Simulation summary

TASK gives ordered Ga0.5Al0.5Ge0.5Si0.5As (space group #186) a calculated TASK lowest direct band gap minus fundamental band gap of 0.12 eV. TASK gives BaSr2CaSnSeS4 (space group #31) a calculated TASK lowest direct band gap minus fundamental band gap of 0.06 eV.